Simulation summary

When intermetallic Sr2In2Sn3 (space group C2/m) is calculated with r²SCAN, the average distance d_avg from In to the 9 nearest atoms is 3.312 Å.